DFT results

## BrCs2F2I3 [I4mm]
mTASK results
hole conductivity effective mass (directional harmonic mean): 1.863 m₀

## AgClCoCs2I5 [Cm]
r2SCAN meta-GGA results
remark: doubtful
hole conductivity effective mass (directional harmonic mean): 2.005 m₀

## AsIn3S3 [Cm]
DFT (PBEsol) results
remark: doubtful: the gap is so narrow that the bands may be inverted
hole conductivity effective mass (directional harmonic mean): 0.637 m₀

## AlPSSi [P3m1], sheet, 1 layer
r2SCAN+D3(BJ) results
hole conductivity effective mass (directional harmonic mean): 2.359 m₀